Calculated properties

BiMnO₃ (space group R3c) by rev-vdW-DF2 => spin polarization near the Fermi level 97.39 %, highest spin magnetic moment among all atomic sites 3.638 μ_B, ΔE relative to R3m -30.21 meV atom⁻¹; vs observed: BiMnO3 (monoclinic perovskite, C2): ordered moment = 3.2 μB (for Mn, 20 K, neutron powder diffraction)
Y2Mn2N3Cl3 (space group P-6m2) by LDA (remark: doubtful) => spin polarization near the Fermi level 55.08 %
MoVN₂ (space group P4/mmm), on the lattice of ZrVN2 by WC (remark: doubtful) => spin polarization near the Fermi level 18.31 %, highest spin magnetic moment among all atomic sites 0.993 μ_B
W₂CoGa (space group Fm3̄m) by PBE => spin polarization near the Fermi level -48.14 %
Li₃Fe₃PdO₈ (space group R3̄m), +0.8% biaxial strain in the (0001) plane by PBEsol => spin polarization near the Fermi level -11.34 %, highest spin magnetic moment among all atomic sites 3.778 μ_B, ΔE vs. the undeformed cell 0.967 meV atom⁻¹, average in-plane normal stress (+ tensile, − compressive) 2.281 GPa
CaRuO₂Se (space group P4/mmm) by PW91 (remark: doubtful) => spin polarization near the Fermi level 11.82 %, highest spin magnetic moment among all atomic sites 0.227 μ_B
Bi₂RuFeO₆ (space group R3) by PBEsol (remark: doubtful) => spin polarization near the Fermi level 47.90 %
rhombohedral LaFeO₃ by PBE (remark: doubtful) => spin polarization near the Fermi level -58.68 %
Fe₂Co₃ (space group I4/mmm) by PBE (remark: doubtful) => spin polarization near the Fermi level -60.91 %
bcc Co by LDA (remark: doubtful) => spin polarization near the Fermi level -79.24 %
brucite-type H₂CoO₂, -0.8% biaxial strain in the (0001) plane by optB88-vdW => spin polarization near the Fermi level -99.92 %, highest spin magnetic moment among all atomic sites 2.613 μ_B, ΔE vs. the undeformed cell 0.135 meV atom⁻¹, average in-plane normal stress (+ tensile, − compressive) -1.406 GPa
Cu2CoSnSe4 (space group I-42m), +2.4% biaxial strain in the (110) plane by PBEsol => spin polarization near the Fermi level -37.41 %, highest spin magnetic moment among all atomic sites 1.804 μ_B, ΔE vs. the undeformed cell 7.030 meV atom⁻¹, average in-plane normal stress (+ tensile, − compressive) 2.312 GPa
Bi₂FeAlO₆ (space group Fm3̄m) by PBEsol => spin polarization near the Fermi level -96.57 %
MnCuTe₂ (space group P4/mmm) by PBE => spin polarization near the Fermi level -7.80 %, highest spin magnetic moment among all atomic sites 3.843 μ_B
Fe₅Co₃B₄ (space group Cm), -2.4% biaxial strain in the (010) plane by LDA => spin polarization near the Fermi level -12.85 %, highest spin magnetic moment among all atomic sites 1.543 μ_B, ΔE vs. the undeformed cell 16.26 meV atom⁻¹, average in-plane normal stress (+ tensile, − compressive) -13.26 GPa
cubic Laves phase LuCo₂ by PBE => spin polarization near the Fermi level -62.51 %, highest spin magnetic moment among all atomic sites 1.177 μ_B
high-temperature hexagonal CsCuCl₃ (space group P6₃/mmc) by PBE => spin polarization near the Fermi level -98.53 %
MnFePt₆ (space group P4/mmm), +1.5% biaxial strain in the (100) plane by r2SCAN (remark: doubtful) => spin polarization near the Fermi level 8.37 %
Li₈VO₆ (space group R3̄), +0.75% biaxial strain in the (0001) plane by PBE (remark: doubtful) => spin polarization near the Fermi level 99.66 %
TiSi₂C₂Sn (space group P3m1), at 4 GPa by vdW-DF (remark: doubtful) => spin polarization near the Fermi level 21.66 %
VRuSi (space group P31m), on the lattice of WRuSi by LDA => spin polarization near the Fermi level 21.63 %, highest spin magnetic moment among all atomic sites 0.305 μ_B
Fe3Co4Ni2Si3 (space group P-3m1) by r2SCAN => spin polarization near the Fermi level -36.94 %, highest spin magnetic moment among all atomic sites 3.068 μ_B
Fe3SbO7 (space group R3m) by PBE => spin polarization near the Fermi level -3.87 %, highest spin magnetic moment among all atomic sites 3.934 μ_B
Ba₂CaIrO₆ (space group Fm3̄m) by PBEsol => spin polarization near the Fermi level 25.78 %, highest spin magnetic moment among all atomic sites 1.283 μ_B
VSnSe4, sheet, -1% uniaxial strain in its plane, at right angles to a shortest lattice vector by PBE (remark: doubtful) => spin polarization near the Fermi level 52.34 %, highest spin magnetic moment among all atomic sites 0.858 μ_B
NdFeAuSi₃ (space group P6̄m2) by r2SCAN => spin polarization near the Fermi level 0.83 %, highest spin magnetic moment among all atomic sites 2.978 μ_B
Li4Fe3CoO8 (space group R-3m), +0.5% uniaxial strain along [0001] by PBEsol => spin polarization near the Fermi level 0.97 %, highest spin magnetic moment among all atomic sites 3.583 μ_B
franklinite (ZnFe₂O₄), spins ferromagnetic by WC => spin polarization near the Fermi level -4.78 %
MgFeO₃ (space group R3̄) by PBE => spin polarization near the Fermi level -100 %, highest spin magnetic moment among all atomic sites 1.609 μ_B
Ce₂CoAgIn (space group Pmc2₁) by PBE (remark: doubtful) => spin polarization near the Fermi level 11.64 %
La₂TiMnS₆ (space group Fm3̄m) by PBE (remark: doubtful) => spin polarization near the Fermi level -19.62 %
Hf₃V₂Se₁₀ (space group P3̄m1), -1.5% biaxial strain in the (0001) plane by PBE+D3(BJ) => spin polarization near the Fermi level 51.86 %, average in-plane normal stress (+ tensile, − compressive) -1.893 GPa